Computed values

Calculations on Ti3Zn2CuGa6 (C2/m) with HSE06 yield a bulk modulus of 119 GPa. With SevenNet-0 (machine-learned potential), we obtain for potassium hexafluoroiodate(V) (R-3) (remark: doubtful) a bulk modulus of 16 GPa. With rVV10, we obtain for Li2TiI6 (R-3) a bulk modulus of 18 GPa. Calculations on Pb5S2Se2Te (R3m) with PET-OMat-S (machine-learned potential) yield a bulk modulus of 45 GPa. With PET-MAD-S 1.6 (machine-learned potential), we obtain for HfTaNb (Imma) a bulk modulus of 124 GPa. With Stillinger-Weber (force field), we obtain for Hg5S3Te2 (Imm2) a bulk modulus of 55 GPa. With PET-OMAD-S (machine-learned potential), we obtain for GaIn2As2Sb (I-4m2) a bulk modulus of 49 GPa. With GGA-PBEsol, we obtain for Sr2GaSn (Amm2) a bulk modulus of 35 GPa. With GGA-PBEsol, we obtain for ZrTiAu (I4mm) a bulk modulus of 139 GPa. Calculations on InAl3B2P6 (P3m1) with GGA-PBEsol yield a bulk modulus of 92 GPa. Calculations on InGaV2O8 (C2/m) with GGA-PBEsol yield a bulk modulus of 92 GPa. With PET-OMAD-S (machine-learned potential), we obtain for O3-NaScO2 (R-3m) a bulk modulus of 105 GPa. Calculations on Zn3S2Te (P3m1) with Stillinger-Weber (force field) yield a bulk modulus of 106 GPa. Calculations on ZrTiBr8 (P2) with rVV10 yield a bulk modulus of 16 GPa. Calculations on La3FeSb (P4mm) with GGA-PBEsol yield a bulk modulus of 54 GPa. Calculations on Ta3Cr2 (I4/mmm) with PET-OMat-S (machine-learned potential) yield a bulk modulus of 209 GPa. Calculations on Ca2CdO3 (P-3m1) with GGA-PBEsol yield a bulk modulus of 124 GPa. With GGA-PBEsol, we obtain for LaPt2CuSi2 (P-3m1) a bulk modulus of 140 GPa. Calculations on YNi3Si2 (Cmmm) with PET-OMat-S (machine-learned potential) yield a bulk modulus of 151 GPa. Calculations on AlIn3SnO8 (Cm) with GGA-PBEsol yield a bulk modulus of 121 GPa. With PET-MAD-S 1.6 (machine-learned potential), we obtain for CdZnSnSe4 (I-4) a bulk modulus of 33 GPa. With GGA-PBEsol, we obtain for KHI2 (P63/mmc) a bulk modulus of 8 GPa. With GGA-PBEsol, we obtain for Sr2AuP (Fm-3m) a bulk modulus of 51 GPa. Calculations on BeCu2PbTe4 (I-4) with PET-OMat-S (machine-learned potential) yield a bulk modulus of 47 GPa. With optB88-vdW, we obtain for LiMg2AlSe4 (I-4) a bulk modulus of 43 GPa. Calculations on HfZrAu4Cu2Zn4 (C2/m) with SevenNet-l3i5 (machine-learned potential) (remark: doubtful: it relaxed to a cell whose proportions differ from the given one's by over 8%) yield a bulk modulus of 109 GPa. With PET-OMat-S (machine-learned potential), we obtain for Ga2AsBi (I-42d) a bulk modulus of 44 GPa. With PET-MAD-S 1.6 (machine-learned potential), we obtain for Ga2Al2PN3 (R3m) a bulk modulus of 160 GPa. With HSE06, we obtain for ScTiAl4 (F-43m) a bulk modulus of 107 GPa. Calculations on NbWVC3 (Cm) with PET-OMAD-S (machine-learned potential) yield a bulk modulus of 296 GPa. With GGA-PBEsol, we obtain for Bi4S5Te (C2/m) a bulk modulus of 22 GPa. With PET-OMat-S (machine-learned potential), we obtain for Zr2TiCu2In3 (Amm2) a bulk modulus of 100 GPa.